| Formula | Space group | Theory | Formation energy per atom [eV per atom] |
|---|---|---|---|
| monoclinic ZnCoP2S6 | No. 4 | r2SCAN+rVV10 | -0.45 |
| trigonal Ni7Si2 | No. 162 | r²SCAN | -0.37 |
| orthorhombic Ca2PbF6 | No. 62 | r2SCAN+rVV10 | -3.69 |
| rhombohedral TlInSe2 | No. 166 | r²SCAN | -0.65 |
| Se6S | C2 | r²SCAN | 0.01 |
| monoclinic TiNb5C4 | No. 12 | r²SCAN | -0.66 |
| orthorhombic Ag2BiCuAl4O12 | No. 71 | HSE | -1.68 |
| Mg4ZnO5 | C2/m | r2SCAN+rVV10 | -2.74 |
| monoclinic Ga2Al2GeSb2Te | No. 5 | r2SCAN+rVV10 | -0.22 |
| cubic antiperovskite Ni3CuN | - | r²SCAN | -0.02 |
| triclinic Cu9O10 | No. 2 | r2SCAN+U+rVV10 | -0.72 |
| monoclinic Tl4ScIn3S8 | No. 9 | r²SCAN | -0.87 |